First-principles data

AM05 gives ordered Hf0.5Zr0.5N in P-6m2, no. 187 (remark: doubtful) an avg. Fermi velocity vF of 5.754 10⁵ m/s.

DFT (PBEsol) predicts that L12 Fe3Pt in Pm-3m, no. 221 (remark: doubtful) has an avg. Fermi velocity vF of 3.001 10⁵ m/s.

DFT (PBEsol) gives Heusler FeCo2Ge in Fm-3m, no. 225 an avg. Fermi velocity vF of 2.548 10⁵ m/s and a largest local magnetic moment (spin contribution) of 2.752 Bohr magnetons.

DFT-LDA predicts that L11 NiCu in R-3m has an avg. Fermi velocity vF of 3.564 10⁵ m/s and a largest local magnetic moment (spin contribution) of 0.000 Bohr magnetons.

DFT-LDA predicts that ZrN in P63/mmc (remark: doubtful) has an avg. Fermi velocity vF of 4.672 10⁵ m/s.

DFT (PBE) gives PdCd3 in Pm-3m, no. 221 an avg. Fermi velocity vF of 11.73 10⁵ m/s.

DFT (PBE) predicts that Au in Im-3m has an avg. Fermi velocity vF of 14.13 10⁵ m/s.

PBE+D3(BJ) predicts that HgZnBiBr in P3m1 (remark: doubtful) has an avg. Fermi velocity vF of 3.460 10⁵ m/s.

DFT (r2SCAN) predicts that TiNbRu2 in Fm-3m, no. 225 has an avg. Fermi velocity vF of 3.386 10⁵ m/s.

DFT (PBE) gives L12 PtNi3 in Pm-3m, no. 221 (remark: doubtful) an avg. Fermi velocity vF of 2.364 10⁵ m/s.

DFT-LDA gives hcp Ni in P63/mmc, no. 194 (remark: doubtful) an avg. Fermi velocity vF of 1.982 10⁵ m/s.

DFT (PBE) predicts that CoSe in P63/mmc, no. 194 (remark: doubtful) has an avg. Fermi velocity vF of 3.163 10⁵ m/s.